Calculated properties

When CuSiO3 [Pmma] (+0.5% biaxial strain in the (001) plane) is calculated with r2SCAN+D3(BJ) (remark: not the ground state), the lowest zone-center optical phonon frequency (negative if imaginary) is 44.21 cm^-1.
When Cd3ZnS3Te [P3m1] is calculated with LDA, the lowest zone-center optical phonon frequency (negative if imaginary) is 22.96 cm^-1.
When GaAl$_{2}$B$_{2}$N$_{5}$ [Cm] (under +1.8% shear between [001] and [010]) is calculated with PET-MAD-S 1.6 (machine-learned potential), the lowest zone-center optical phonon frequency (negative if imaginary) is 181.2 cm^-1.
When Pt9CdIn2 [P-3m1] is calculated with r²SCAN, the lowest zone-center optical phonon frequency (negative if imaginary) is 61.87 cm^-1.
We ran PBEsol on BeCu2SiTe4 [I-4] and found that its lowest zone-center optical phonon frequency (negative if imaginary) is 61.00 cm^-1, its isotropic average of the lattice thermal conductivity tensor at room temperature is 12.98 W/mK, its lattice thermal conductivity κ$_{⊥}$ (normal to c) at room temperature is 13.13 W/mK, its c-axis lattice thermal conductivity at room temperature is 12.67 W/mK and its average κ$_{L}$ at room temperature (isotopically pure) is 13.44 W/mK.
We ran r²SCAN on Cu$_{3}$Ga [I4/mmm] and found that its lowest zone-center optical phonon frequency (negative if imaginary) is 144.4 cm^-1.
We ran PBEsol on C15 NbCr$_{2}$ (under uniaxial strain of -0.8% in the [001] direction) and found that its lowest zone-center optical phonon frequency (negative if imaginary) is 194.4 cm^-1.
When Ca$_{6}$Se$_{3}$O$_{2}$ [C2/m] is calculated with LDA, the lowest zone-center optical phonon frequency (negative if imaginary) is 86.41 cm^-1.